Simulation summary

compound  space group  theory  heat of formation [eV per atom]
orthorhombic MgSiN2  Pna21  SevenNet-0 (machine-learned potential)  -1.22
tetragonal ordered InP0.5As0.5  P-4m2, tetragonal  DFT-PBE  -0.23